At the GGA-PBEsol level, ordered Cd0.5Zn0.5S (P-4m2, no. 115) (+2.4% equibiaxial strain in (001)) shows a polycrystalline shear wave velocity of 2.301 km s⁻¹ and a θD from elastic constants of 273.8 K. According to GGA-PBEsol, GaBAs2 (P-4m2, no. 115) (under uniaxial strain of -3.6% in the [110] direction) has a polycrystalline shear wave velocity of 3.469 km s⁻¹ and a θD from elastic constants of 440.2 K. According to PET-OMAD-S (machine-learned potential), CoNi3Si8 (Pm-3m, no. 221) has a polycrystalline shear wave velocity of 3.764 km s⁻¹ and a θD from elastic constants of 535.6 K. At the PET-OMAD-S (machine-learned potential) level, NbV3Fe4Sb4 (P-43m, no. 215) shows a polycrystalline shear wave velocity of 2.299 km s⁻¹ and a θD from elastic constants of 306.2 K.